DFT results

MgPdAu6 (#139) by GGA-PBEsol -> elastic constant C33 182.2 GPa, elastic constant C44 36.16 GPa, Poisson's ratio (Hill average) 0.410, longitudinal speed of sound in a polycrystal 3.472 km/s, transverse speed of sound in a polycrystal 1.355 km/s, elastic Debye temperature 179.4 K
Fe2CoPt (#119) by r²SCAN -> elastic constant C33 241.2 GPa, elastic constant C44 67.28 GPa, largest spin moment on one atom 3.120 μB
AgHg2TlS4 (#121) by GGA-PBEsol -> elastic constant C33 69.73 GPa, elastic constant C44 22.76 GPa, Poisson's ratio (Hill average) 0.383
Ba3Mg2In7 (#166) by GGA-PBEsol -> elastic constant C33 70.28 GPa, elastic constant C44 26.53 GPa, Poisson's ratio (Hill average) 0.245, longitudinal speed of sound in a polycrystal 3.411 km/s, transverse speed of sound in a polycrystal 1.982 km/s, elastic Debye temperature 214.6 K